First-principles data

* thorium nitride iodide (ThNI) (space group R-3m): r2SCAN+rVV10 computed band gap 2.0 eV
* BeLa2N2 (space group I4/mmm): r2SCAN+rVV10 net magnetic moment 0.0 μB per atom
* barium zirconium borate (BaZr(BO3)2) (space group R-3): r2SCAN computed least direct gap 4.87 eV
* Y2MgCu2 (space group Cmmm): r2SCAN density 4.99 g/cm³, energy above competing phases -10 meV/atom, cohesive energy 3.78 eV/atom, states at Fermi level 0.73 per eV per atom
* GaTiHfC (space group P-3m1): r2SCAN density 8.55 g/cm³, energy above competing phases 44 meV/atom, cohesive energy 6.19 eV/atom, states at Fermi level 0.30 per eV per atom
* RhBa3N3 (space group P63/m): r2SCAN+rVV10 spin polarisation of the current, negative for the minority spin -44 %, root-mean-square Fermi velocity 2.56 10⁵ m/s, lowest plasma frequency of any direction 0.62 eV, resistivity times mean free path 43.0 10⁻¹⁶ Ω m², resistivity times mean free path, along the best axis 16.2 10⁻¹⁶ Ω m², resistivity times mean free path, along the worst axis 255.4 10⁻¹⁶ Ω m²
* Na4KH4F (space group I4/m): r2SCAN+rVV10 formation energy -0.8 eV per atom
* Zn5CuMg3 (space group P-3m1): r2SCAN, for the best-conducting or the mean polarisation energy of the lowest plasmon for the best-conducting or the mean polarisation 12.27 eV
* LaPtCd (space group P-62m): r2SCAN volume 24 Å³ per atom
* AgSrH3 (space group Pm-3m): PBEsol logarithmic mean energy of the phonons that couple 54.5 meV, product of λ and the phonons' mean square energy 1602 meV²
* TlK3F4 (space group R3m): DD-r2SCANH with spin-orbit coupling computed band gap 6.4 eV
* Fr2YAcS4 (space group R-3m): r2SCAN electronic permittivity 4.48, lowest optical vibration 32 cm⁻¹, top vibration frequency 277 cm⁻¹
* NaTl-type LiZn (space group Fd-3m), compare: elements: BEEF-vdW formation energy in BEEF-vdW -0.218 eV per atom, spread of the formation energy over BEEF-vdW's ensemble 0.073 eV per atom
* lithium tetrasilicate (Li2Si4O9) (space group P42): r2SCAN+rVV10 computed band gap 6.0 eV
* TlLa3N (space group Pm-3m): r2SCAN+rVV10 net magnetic moment 0.0 μB per atom
* Zr2BI2 (space group P-3m1): LDA formation energy -0.9 eV per atom